Calculated properties

formula & case & method & remark & result \\
\hline
hybrid organosilica glass (SiCOH) with CH$_2$ substituted for one in four bridging oxygens (simulation cell Si$_{32}$C$_{16}$O$_{48}$H$_{32}$) & reaction Si-C + NH3 → Si-NH2 + H-C of one molecule with one Si-C bond, mean over 3 typical bonds & rev-vdW-DF2 on r²SCAN+rVV10 geometries & barely checked against measurements; the glass is a bond-switching model; probably about 0.2 eV too low, to judge by coupled cluster on molecules & energy of the activated complex relative to the free gas and the bare glass 2.20 eV; E$_{act}$ with respect to the molecule's most favorable state next to the bond 2.56 eV \\
clean (100) surface of TiN & C atom (bonded to 3 H and Al, and to Ti of the surface; one of 2 alike) of intact adsorbed AlMe3, coverage 0.86 per nm² & RPBE ΔSCF on r²SCAN+rVV10 geometries & not checked against measurements; the hole is probably overscreened in this small cell & ΔE$_B$(C 1s) relative to C bound to 3 H and Al in gaseous Me3Al, after adding the work function Φ of the adsorbate-free surface -2.41 eV \\
Sn in place of one Rh atom 0.7 Å below the stepped Rh(211) surface & - & r²SCAN+rVV10 on rescaled rev-vdW-DF2 geometries & the same calculation in rev-vdW-DF2 missed its lab check on pure metals; the slab may have a lower magnetic state & Sn-for-Rh substitution energy vs. α-Sn(s) and Rh(s) -2.18 eV; ΔE$_{seg}$ (this site minus the equivalent site at 4.5 Å depth) -1.70 eV \\
polar orthorhombic HfO$_2$ (space group 29) with cation-site Pb at 3.12% and compensating O vacancies on 1.56% of the O sublattice & stress-free, one quasi-random Hf31PbO63 cell, uniform polarization reversal with the polar and spacer layers swapping roles & DFT (PBEsol) & the same calculation in r2SCAN+rVV10 missed its lab check; another path to the same state is lower; real films switch at far lower fields & intrinsic coercive field for forward switching, from the steepest slope of the energy path 15.8 MV/cm; ideal coercive field from the steepest point of the switching energy profile, backward 13.8 MV/cm \\
O vacancy near the interface between amorphous SiO$_2$ and monolayer MoS$_2$, SiO$_2$ on top & 1.8 Å into the amorphous SiO2 from interface 1, at a site bonded to 2 Si & TASK & one site in one model; one charge is only metastable; not converged with the cell's size; the same calculation in HSE06 missed its lab check & (+1/0) charge transition level above the VBM of monolayer MoS$_2$ -1.06 eV \\
MoOBr$_4$* dissociation to MoOBr$_3$* and Br* on Mo/Si-terminated t-MoSi$_2$(110) & - & rev-vdW-DF2 & the barrier may be too low, as DFT didn't follow the whole path & Mo-Br bond length in the transition state (breaking bond) 3.73 angstrom; transition-state imaginary-mode wavenumber with immobile slab atoms, sign dropped 40 cm⁻¹; Q$_{ads}$^TS (Bader, net) -1.30 e; ZPE(TS) − ZPE(reactant state) 0.00 eV \\
m-ZrO$_2$($\bar{1}$11) (clean) & reaction Hf(NMe2)3* → Hf(NMe2)2* + NMe2* (further dissociation; following Hf(NMe2)4 → Hf(NMe2)3* + NMe2*; the grafted Hf is bonded to three O of the surface), 1.33 nm² cell & HSE06-D3(BJ)//r²SCAN+rVV10 & not checked against measurements & energy barrier 1.47 eV; activation energy of the reverse reaction 0.25 eV \\
gas-phase ion-pair formation e⁻ + ZrCp(NMe2)2 → Zr(NMe2)2⁺ + Cp⁻ + e⁻ & - & ωB97M-V//ωB97X-D3(BJ) & not checked against measurements & 0 K thermochemical threshold energy 8.20 eV \\
dissociative electron attachment to gas-phase GeCl(OH)$_2$ yielding Cl⁻ and Ge(OH)$_2$ & - & PBE0-D3(BJ)//ωB97X-D3(BJ) & not checked against measurements & 0 K thermochemical threshold energy -1.55 eV \\
amorphous 2:1:2 indium-gallium-zinc oxide & O atom (bonded to 2 In, 1 Ga and 1 Zn; 3.92 Å from the defect) at interstitial H (charge +1; as a hydroxyl; nearest metals In at 2.5 Å, Zn at 2.7 Å, In at 2.8 Å, Ga at 2.9 Å and In at 3.1 Å) & HSE06 on r²SCAN geometries & such values missed their lab check; a learned potential made the glass; the sign means little, as η is near 1 & nuclear quadrupole coupling constant C_Q of ¹⁷O 3.20 MHz \\
gas-phase dissociative electron attachment e⁻ + Ir(thd)(CO)2 → Ir(thd)(CO)⁻ + CO & thd: 2,2,6,6-tetramethyl-3,5-heptanedionato & PBE0-D3(BJ)//ωB97X-D3(BJ) & not checked against measurements & 0 K thermochemical threshold energy 1.50 eV \\
interstitial H at the metastable form of the coincidence interface of Si-terminated NiSi2(111) with N-terminated TiN(111) & one solute atom per 0.88 nm², matched at 7:12 surface cells, rotated by 10.9°, TiN strained by -2.8% and -2.8% & DFT (PBEsol) & the same calculation in r2SCAN missed its lab check; an idealized interface, with no sites tried inside the TiN; the clean interface may be only metastable; the conductor would break within itself first; the fracture surfaces are metastable & ΔW$_{sep}$ per solute atom (Rice-Wang), solute on the TiN fracture surface, negative for embrittlement -1.42 eV \\
amorphous HfO$_2$ capacitor with TiN(001) electrodes & mean line of the regular O atoms 3 to 5.5 Å from the metal in the amorphous HfO2 in a stack & r²SCAN ΔSCF & one small model of the interface; the stack has a lower, rebuilt form; the oxide's binding energies are probably too high & binding energy of the oxygen 1s core level from the Fermi energy, calibrated using one experimental line 531.38 eV \\
the gas-phase reaction TeMe(CF3) → TeMe + CF3 & - & CCSD(T)//PBE0-D3(BJ) & spin-orbit coupling is treated only roughly & enthalpy of bond dissociation at 298 K 219.8 kJ mol⁻¹ \\
aqueous oxidation of the Si-H bond of Si(OH)-H on an edge of a ten-atom cage cut from silicon and capped with H, as on a (100) face (a cluster model of silicon) by H2O2 & 3 further explicit waters, etchant at 1 mol/L, multistep oxidation & ωB97M-V/C-PCM//B3LYP-D4 & this method missed its lab check; the change with temperature is unreliable & log10 of the pseudo-first-order Eyring rate constant per bond in s⁻¹ at 80 °C and 1 mol/L etchant -7.7 \\
gas-phase reaction GeCl3(OiPr) → GeCl3(OH) + propene & - & transition-state theory on CCSD(T)//PBE0-D3(BJ) & not checked against measurements & log10 of the high-pressure-limit rate constant in s⁻¹ at 200 °C -12.1; log10 of the high-pressure-limit rate constant in s⁻¹ at 300 °C -7.5; log10 of the high-pressure-limit rate constant in s⁻¹ at 400 °C -4.3 \\
gas-phase reaction Ru(hfac)2(CO)2 → Ru(hfac)(CO)2 + hfac & hfac: hexafluoroacetylacetonate & a collision-limit estimate on r²SCAN-D4//PBE0-D3(BJ) with Lindemann falloff & not checked against measurements & common logarithm of an upper bound to k in s⁻¹ at 300 °C, N$_2$ bath gas at 100 Pa -9.0 \\
SiH2I2 adsorbed on fluorinated wurtzite ZnO(10-10), with 11.9 F per nm² & coverage 0.75 per nm², intact & HSE06-D3//r²SCAN+rVV10 & not checked against measurements; the surface is metastable, as it has a lower form; at best metastable, as a reacted form is lower in r2SCAN+rVV10 & energy of adsorption, negative when adsorption is favorable -0.78 eV \\
MoF$_6$(ads) on a-HfO$_2$, OH site density 6.7 /nm² & coverage 0.84 per nm², intact & r²SCAN+rVV10 & partly dissociated, with a bond stretched by over 18%; one small patch, and a learned potential made the glass; a bond of the surface opens & net Bader charge of the adsorbate -0.80 e; change in vacuum level on adsorption 0.83 eV \\
amorphous InGaZnO4 of low density (5.24 g/cm³) & O atom (bonded to 1 In, 1 Ga and 2 Zn; 2.95 Å from the defect) at an O vacancy (charge 0; the missing O was bonded to 2 Ga and 1 Zn; nearest metals Zn at 1.4 Å, Ga at 1.7 Å, Ga at 2.8 Å, Ga at 3.6 Å and In at 3.7 Å) & HSE06 on r²SCAN geometries & such values missed their lab check; a learned potential made the glass & nuclear quadrupole coupling constant C_Q of ¹⁷O 2.88 MHz \\
isolated He⁰–He⁰ atom pair & lowest electronic state found, spin-unrestricted & scalar-relativistic r²SCAN & - & 2M_S at R = 1.1 Å 0.00; 2M_S at R = 1.2 Å 0.00; 2M_S at R = 1.3 Å 0.00; 2M_S at R = 1.4 Å 0.00; 2M_S at R = 1.5 Å 0.00; 2M_S at R = 1.6 Å 0.00 \\
gas-phase dissociation AlH3(thf)⁺ → AlH3⁺ + THF & thf: tetrahydrofuran & ωB97M-V//ωB97X-D3(BJ) & not checked against measurements & D(0 K) 2.99 eV \\
dehydrated surface of amorphous SiO$_2$ bearing strained, exposed Si centers and 1.4 free OH groups per square nanometer & BCl3 adsorbed, 1.45 nm² cell & transition-state theory on r²SCAN+rVV10 & not checked against measurements; one patch of a glass that a learned potential made; the slab has a lower form & Arrhenius parameter E$_a$ of molecular desorption at 250 °C 0.49 eV; log10 of the attempt frequency for molecular desorption in s⁻¹ at 250 °C 16.8; log10 of the molecular desorption rate constant in s⁻¹ at 150 °C 11.0; log10 of the molecular desorption rate constant in s⁻¹ at 250 °C 12.1; log10 of the molecular desorption rate constant in s⁻¹ at 350 °C 12.9 \\
GaAs & antisite As on the Ga sublattice paired with a Ga vacancy, charge -1 & DFT (r2SCAN) & such values missed their lab check, which had only other elements; one k-point can split like atoms by about 0.3 eV & Ga 2p binding-energy shift from the defect-free crystal in the initial-state approximation (average of 2 atoms 3.3 Å from the defect center) -0.20 eV; Ga 2p binding-energy shift from the defect-free crystal in the initial-state approximation (average of 2 atoms 3.4 Å from the defect center) -0.27 eV; Ga 2p binding-energy shift from the defect-free crystal in the initial-state approximation (average of 2 atoms 4.4 Å from the defect center) -0.45 eV; Ga 2p binding-energy shift from the defect-free crystal in the initial-state approximation (average of 2 atoms 5.2 Å from the defect center) -0.48 eV; Ga 2p binding energy shift relative to defect-free bulk in the initial-state approximation (single atom 5.8 Å from the defect centre) -0.32 eV \\